{"formula": "HfTi3Rh4Si4", "sg": "Pm", "xc": "r²SCAN", "average bond length from Ti to its 11 closest atoms [Å]": 2.814, "average bond length from Hf to its 11 closest atoms [Å]": 2.844}
{"formula": "NbTi2Ge", "sg": "P21/m", "xc": "r²SCAN", "average bond length from Ti to its 11 closest atoms [Å]": 2.843, "average bond length from Nb to its 11 closest atoms [Å]": 2.832}
{"formula": "Ni3PdTi3P4", "sg": "Pm", "xc": "r²SCAN", "average bond length from Ti to its 11 closest atoms [Å]": 2.684}